Calculated properties

When tricarbonyl(1,3-cyclohexadiene)ruthenium adsorbed on a full inhibitor layer of butanethiol (bound by BuSH → C4H9S* + ½ H2; 5.6 per nm²), less one molecule per cell, on clean TiN(100) (1.78 nm² of surface per supercell) is calculated with optB88-vdW//r2SCAN+rVV10 (remark: not checked against measurements; the reference layer relaxed to a lower form), the molecular adsorption energy (negative if bound) is -0.71 eV.